Computed values

crystal; symmetry; system; functional; result
Mg2YNi; Cmcm; (010) surface, 9.9 Å film; HSE06; vacuum work function 2.92 eV
orthorhombic Ba2Pd4SbBi3; C222; point defect Pt_Pd (site 2 of 3), 1-in-12 replacement; HSE06; ΔE_sub 0.17 eV
tetragonal La2Ir4Sn3Sb; P-4m2; point defect V_Sn[0] (4-fold site), supercell size: 30 atoms, reference: pure elements; PBEsol; energy of formation 2.36 eV
monoclinic MgNi6In5 (100) surface; C2/m; 6.5 Å thick layer; PBEsol; surface energy per unit area 1.15 J m⁻²